{"formula": "tetragonal (P42/nmc) Hf0.25Zr0.75O2 with Gd on 12.5% of the cation sites and compensating vacancies on 3.12% of the O sites", "case": "stress-free, one quasi-random Zr21Hf7Gd4O62 cell", "xc": "r2SCAN", "remark": "the same calculation in r2SCAN+rVV10 missed its lab check; the tetragonal cell is distorted, and is tetragonal only on average", "mean static permittivity (at fixed strain)": 35.7, "lowest principal static permittivity (at fixed strain)": 28.2, "middle principal static permittivity (at fixed strain)": 36.4, "highest principal static permittivity (at fixed strain)": 42.5}
{"formula": "NH₂(ads) on PhEt/Mo(110) (PhEt coverage 1.7 nm⁻²)", "case": "1.75 nm² cell, PhEt: ethylbenzene", "xc": "RPBE//rev-vdW-DF2", "remark": "the same calculation in rev-vdW-DF2 missed its lab check on clean surfaces; the search may have missed a lower arrangement of the layer", "formation energy (against NH3(g) and H2(g)) [eV]": -0.46}
{"formula": "porous organosilicate glass (SiCOH) with a CH3:Si ratio of 2:3 (Si₂₇C₁₈O₄₅H₅₄ model)", "case": "reaction Si-O + H2O → Si-OH + H-O of one molecule with one Si-O bond, single reaction site picked for a low TS: breaking bond 1.61 Å, first shell of attacked Si 4 O, first shell of leaving O 2 Si, angle at leaving atom 148°", "xc": "transition-state theory on r²SCAN+rVV10", "remark": "not checked against measurements; the glass is a bond-switching model; no tunnelling or back reaction", "log10 of the prefactor in s⁻¹ (including the zero-point term, 900 °C)": 11.8}
{"formula": "Au", "sg": "#225", "case": "freestanding [111]-oriented nanowire, 0.77 nm in diameter,, periodic cell containing 19 atoms", "xc": "r2SCAN", "remark": "not checked against measurements; partly reconstructed from the ideal cut", "excess energy over the bulk crystal (0 K) [eV/atom]": 0.650, "excess energy per nominal surface area (0 K) [J/m²]": 1.14}